First-principles data

- PdFeOTe in P4/nmm, (101) slab, 10.5 Å thick: DFT-PBEsol (remark: doubtful: the cells may differ in a second way, such as a distortion that only some of them made, so their differences needn't come from the stated change) DOS within ~0.2 eV of EF 0.766 states/eV per atom, spin polarisation of the electronic states near the Fermi level -49.87 %, largest local magnetic moment (spin contribution) 3.309 μ_B
- Mg3Y3CuSi2 in P-62m, (10-10) slab, 6.2 Å thick: DFT-r2SCAN average nearest-neighbor distance 2.771 Å, slab thickness between the outermost nuclei 5.022 Å, shortest interatomic distance d_min 2.685 Å
- Fe3Ga2SiGe3 in Cmcm: DFT-r2SCAN Ge–neighbour distance averaged over the 7 closest atoms 2.511 Å
- Ta2Mo2S7Te in P3m1: SG4 DOS within ~0.4 eV of EF 0.399 states/eV per atom
- Zr4RuRh in P4/mmm, neutral Rh vacancy, supercell size: 24 atoms: r²SCAN+rVV10 DOS within ~0.4 eV of EF 0.810 states/eV per atom
- La7YCo3 in P3, neutral O interstitial defect, 33-atom host supercell, chemical potentials taken from the elemental phases: DFT-PBEsol E_f -5.42 eV
- MgPd2 in Pnma: r²SCAN+SOC DOS within ~0.4 eV of EF 0.319 states/eV per atom
- WVO4 in Pbcn, (010) slab, 5.5 Å thick: DFT-HSE06 (remark: not the ground state; doubtful: it includes the strain energy of another functional's geometry) surface energy γ 0.72 J m⁻²
- Zn4TeSSe2 in Pm: PET-OMat-S (machine-learned potential) θD^el 260.2 K
- In2Au2Sn in P2_1/m, (010) slab, 7.1 Å thick: DFT-r2SCAN surface energy γ 0.67 J m⁻²
- Sr4AuGa in P4/mmm, (110) slab, 5.4 Å thick: WC (remark: doubtful: it includes the strain energy of another functional's geometry) surface energy γ 0.63 J m⁻²
- BaAg10Zn2 in P-1, neutral Zn vacancy, supercell size: 26 atoms: DFT-HSE06 DOS within ~0.4 eV of EF 0.289 states/eV per atom
- La2Co2GeSi in P4mm: DFT-r2SCAN polycrystalline transverse sound velocity 2.155 km s⁻¹, θD^el 260.7 K
- corundum-type In2O3: DFT-HSE06 length of lattice vector a 5.500 Å, lattice constant c 14.59 Å, D_calc 7.239 g cm⁻³, average nearest-neighbor distance 2.128 Å, shortest interatomic distance d_min 2.128 Å; vs expt.: a = 5.487, c = 14.51 Å (α, corundum), density = 7.311 g/cm³ (hexagonal)
- Ti5Mo3C2N2 in C2, B incorporated on the C sublattice (next to 3 Mo and 3 Ti), 1-in-6 replacement: DFT (LDA) DOS within ~0.4 eV of EF 0.630 states/eV per atom
- Fe13Co3 in P4/mmm, neutral Fe vacancy (site 1 of 4), 32-atom cell, Fe-rich: DFT-r2SCAN E_f 2.17 eV
- Ti2IrGe2 in C2/m, (100) slab, 8.7 Å thick: r²SCAN+SOC work function Φ 4.38 eV
- CsRbK2PdPtTe4 in P1: SCAN+rVV10 calculated band gap Eg 0.92 eV
- MgScNi in P4/mmm, (101) surface, 9.1 Å film: DFT-r2SCAN work function Φ 3.58 eV
- Hf2Se3 in R-3, S substituting for Se, 16.7% S: DFT-HSE06 DOS within ~0.4 eV of EF 0.300 states/eV per atom
- GaSF in Pnnm, two-dimensional crystal, 2L: DFT-r2SCAN electron effective mass m* 0.34 m₀
- Rh2B, (001) film, about 8 Å thick, with Pd for the outermost Rh: DFT-r2SCAN work function Φ 4.79 eV
- Eu2H3Br in P-3m1, (11-20) slab, 7.9 Å thick: DFT-HSE06 electron affinity χ 1.17 eV
- Ga3PAsSb in Pmn2_1: DFT-r2SCAN length of lattice vector a 4.067 Å, b 12.22 Å, lattice constant c 5.724 Å
- ordered Ga0.6Al0.4P in Imm2, (100) slab, 7.7 Å thick: PBEsol+D3(BJ) E_vac − E_VBM 5.52 eV
- CsRbK4Br6 in C2/m: DFT (LDA) mean atomic volume 34.3 Å3/atom
- TiTaMo2 in P4/mmm, Sc incorporated on the Ta sublattice, 1-in-8 replacement: PET-MAD-S 1.6 (machine-learned potential) energy of substitution 1.32 eV
- Ti3MoRuCo in P4mm, neutral Ti vacancy (next to 4 Co, 4 Ru and 6 Ti), 24-atom host supercell, chemical potentials taken from the elemental phases: PET-OMat-S (machine-learned potential) E_f 3.53 eV
- BeCdO2 in I-42d, (110) surface, 6.5 Å film: DFT-PBEsol E_vac − E_VBM 5.95 eV
- Sc4FeCo3 in I4/mmm, (100) slab, 8.7 Å thick: DFT-r2SCAN (remark: doubtful) net magnetic moment μ 0.37 μB per atom
- BaCuAsS4 in I-4: EV93 (remark: doubtful) average high-frequency dielectric constant 6.150, direction-averaged n(0) 2.480
- anti-K2NiF4-type K4OBr2, (100) slab, 7.7 Å thick: r²SCAN+D4 E_vac − E_VBM 2.51 eV